Calculated properties

Crystal	Symmetry	Theory	Lowest Γ-point phonon frequency excluding acoustic modes (imaginary reported as negative) [cm⁻¹]
MgCoGaO$_{4}$	Imma	MACE-MPA-0 (machine-learned potential)	166.4